With PBEsol, we obtain for copper on the titanium site at the prism-plane a-type edge dislocation in Ti [P63/mmc] (Burgers vector b = 1/3⟨11-20⟩, dislocation line ∥ [0001], glide plane (1-100), defect spacing along the line 9.2 Å) (remark: the same calculation in r2SCAN missed its lab check in other metals) a dislocation binding energy E_b (E_b > 0 means attraction) of 0.57 eV. Calculations on titanium replacing nickel at the pure edge (1/2)⟨110⟩ dislocation in Ni [Fm-3m] (slip vector 1/2⟨110⟩ on (111), line sense along ⟨112⟩, one defect per 8.7 Å of dislocation length) with RPBE (remark: the same calculation in r2SCAN missed its lab check) yield a dislocation binding energy E_b (E_b > 0 means attraction) of 0.32 eV. Calculations on Pt at an Ru lattice site, (0001)⟨11-20⟩ edge dislocation, in Ru [P63/mmc] (b = 1/3⟨11-20⟩, ξ ∥ ⟨1-100⟩, gliding on (0001), periodic images of the defect 9.3 Å apart along the line) with RPBE on PBEsol geometries (remark: the same calculation in r2SCAN missed its lab check in other metals) yield a dislocation binding energy E_b (E_b > 0 means attraction) of 0.66 eV. Calculations on zirconium replacing tungsten at the pure edge (1/2)⟨111⟩ dislocation in W [Im-3m] (slip vector 1/2⟨111⟩ on (110), line sense along ⟨112⟩, one defect per 7.7 Å of dislocation length) with PBEsol (remark: the same calculation in r2SCAN missed its lab check) yield a dislocation binding energy E_b (E_b > 0 means attraction) of 1.17 eV. Calculations on Sn substituting for Ga at an a-type threading edge dislocation (TED) in GaN [P63mc] (Burgers vector 1/3⟨11-20⟩, line along [0001], glide plane (1-100), core structure: 5/7 ring, one defect per 10.4 Å of line) with r²SCAN (remark: this method missed its lab check in Si) yield a dislocation binding energy of the defect with charge +1, positive if attractive of 0.60 eV. With r²SCAN, we obtain for Bi on Si's site at the Frank partial of interstitial type in Si [Fd-3m] (Burgers vector 1/3⟨111⟩, line along ⟨110⟩, fault plane (111), core structure: 5/7 ring, with every atom fourfold, one defect per 15.4 Å of line) (remark: this method missed its lab check) a dislocation binding energy of the defect with charge +1, positive if attractive of 0.78 eV. Calculations on substitutional Al (Mo site) at the mixed-character 1/2⟨111⟩ dislocation with 71° between line and Burgers vector in Mo [Im-3m] (slip vector 1/2⟨111⟩ on (110), line sense along ⟨111⟩, one defect per 8.1 Å of dislocation length) with r²SCAN on PBEsol geometries (remark: this method missed its lab check in other metals) yield a dislocation binding energy E_b (E_b > 0 means attraction) of 0.46 eV. With RPBE on PBEsol geometries, we obtain for silver replacing niobium at the pure edge (1/2)⟨111⟩ dislocation in Nb [Im-3m] (slip vector 1/2⟨111⟩ on (110), line sense along ⟨112⟩, one defect per 8.0 Å of dislocation length) (remark: the same calculation in r2SCAN missed its lab check in other metals) a dislocation binding energy E_b (E_b > 0 means attraction) of 0.05 eV. With r²SCAN, we obtain for a Ge vacancy at the core of a Lomer edge dislocation in Ge [Fd-3m] (Burgers vector 1/2⟨110⟩, line along ⟨110⟩, glide plane (001), core structure: 5/7 ring, one defect per 16.1 Å of line) (remark: this method missed its lab check in Si; the crystal between the cell's cores is strongly sheared) a dislocation binding energy of the defect with charge -1, positive if attractive of 1.29 eV and a dislocation binding energy of the defect with charge -2, positive if attractive of 1.53 eV. Calculations on substitutional Bi on the Al site at the 1/2⟨110⟩ 60° dislocation in Al [Fm-3m] (slip vector 1/2⟨110⟩ on (111), line sense along ⟨110⟩, one defect per 8.5 Å of dislocation length) with PBEsol (remark: the same calculation in r2SCAN missed its lab check) yield a dislocation binding energy E_b (E_b > 0 means attraction) of 0.73 eV. With r²SCAN, we obtain for hydrogen interstitial at the As-core 90-degree Shockley partial in GaAs [F-43m] (Burgers vector 1/6⟨112⟩, line along ⟨110⟩, glide plane (111), core structure: glide set, with the double-period reconstruction, one defect per 16.0 Å of line) (remark: this method missed its lab check in Si; includes the potential of a charged line, which depends on the cell) a binding energy to the dislocation (positive = attractive) at a Fermi level 0.2 eV above the VBM of 0.76 eV and a binding energy to the dislocation (positive = attractive) at a Fermi level 0.82 eV above the VBM of 2.00 eV. With RPBE on PBEsol geometries, we obtain for V_Ir at a 60° dislocation with Burgers vector 1/2⟨110⟩ in Ir [Fm-3m] (slip vector 1/2⟨110⟩ on (111), line sense along ⟨110⟩, one defect per 8.1 Å of dislocation length) (remark: the same calculation in r2SCAN missed its lab check in other metals) a dislocation binding energy E_b (E_b > 0 means attraction) of 0.89 eV. Calculations on substitutional Sn on the Rh site at the 1/2⟨110⟩ 60° dislocation in Rh [Fm-3m] (slip vector 1/2⟨110⟩ on (111), line sense along ⟨110⟩, one defect per 8.0 Å of dislocation length) with RPBE on PBEsol geometries (remark: the same calculation in r2SCAN missed its lab check in other metals) yield a dislocation binding energy E_b (E_b > 0 means attraction) of 0.57 eV. With r²SCAN, we obtain for Zn_Ga at the Ga core of the 90° Shockley partial dislocation in GaP [F-43m] (Burgers vector 1/6⟨112⟩, line along ⟨110⟩, glide plane (111), core structure: glide set, with the double-period reconstruction, one defect per 15.4 Å of line) (remark: this method missed its lab check in Si; only the best place tried, as it's hardly bound or is repelled; includes the potential of a charged line, which depends on the cell) a segregation energy from the bulk (charge state -1) to the dislocation core (charge state +1), Fermi level at mid-gap, sign chosen so that positive means attraction of -0.11 eV. Calculations on ruthenium on the cobalt site at the prism-plane a-type edge dislocation in Co [P63/mmc] (Burgers vector b = 1/3⟨11-20⟩, dislocation line ∥ [0001], glide plane (1-100), defect spacing along the line 8.2 Å) with RPBE (remark: the same calculation in r2SCAN missed its lab check in other metals) yield a dislocation binding energy E_b (E_b > 0 means attraction) of 0.47 eV. Calculations on substitutional Sn on the Si site at the C core of the basal 30° Shockley partial dislocation in SiC [P63mc] (4H polytype, Burgers vector 1/3⟨1-100⟩, line along ⟨11-20⟩, glide plane (0001), core structure: glide set, with its core atoms paired along the line, one defect per 12.3 Å of line) with r²SCAN (remark: this method missed its lab check in Si) yield a dislocation binding energy of the defect with charge 0, positive if attractive of 0.79 eV. With r²SCAN on PBEsol geometries, we obtain for gold replacing copper at the pure edge (1/2)⟨110⟩ dislocation in Cu [Fm-3m] (slip vector 1/2⟨110⟩ on (111), line sense along ⟨112⟩, one defect per 8.7 Å of dislocation length) (remark: this method missed its lab check) a dislocation binding energy E_b (E_b > 0 means attraction) of 0.27 eV.